DFT results

| formula | case | method | remark | H-H distance at the transition state (a bond that the reaction forms) [Å] | Ge-H distance at the transition state (a bond that the reaction breaks, shorter of two) [Å] | Ge-H distance at the transition state (a bond that the reaction breaks, longer of two) [Å] | lower bound on the transition state's imaginary frequency [cm-1] |
|---|---|---|---|---|---|---|---|
| otherwise H-covered Si(110) | reaction GeH3* → GeH* + H2(g) (elimination from an adsorbed fragment; the group's H leaves with one of its own H atoms) at two bonded surface atoms (Ge-GeH3 and Ge-H), 1.25 nm² cell | r2SCAN+rVV10 | the saddle covers only part of the step; the surface rearranged as it relaxed | 1.18 | 1.65 | 1.75 | 935 |